Computed values

r2SCAN ΔSCF on r2SCAN+rVV10 geometries predicts that the hydrogen-passivated Ge(110) surface with one H per outermost Ge atom (remark: a 3p hole stands in for the 3d one) has a binding energy E_b of the 3d5/2 level of interior germanium approximately 4 Å deep (with respect to the vacuum level, aligned to one measured peak) of 33.66 eV.